Calculated properties

* Co2B6O9F3(NO3) (P1): r²SCAN+U+rVV10 E_form -2.15 eV per atom
* FeAlRh2O6 (P-6m2): r²SCAN+U shear modulus G 96 GPa, E-modulus 252 GPa
* Au2RuO3 (C2/m): DFT-r2SCAN density ρ 11.03 g/cm3, E_hull (compound itself excluded from the hull) 246 meV/atom, atomization energy per atom 4.00 eV per atom, N(EF) 0.30 per eV per atom
* MgCr2As2 (P4_2/nmc): r²SCAN+rVV10 net spin moment 0.00 μ_B/atom